According to hybrid DFT (HSE06), BaVO2(PO4) [P21/c] has an electronic permittivity of 3.26, a refractive index of 1.81, a birefringence of 0.090, a reflectance below the gap of 0.082 and an electronic polarisability of 12.7 Å³ per formula unit.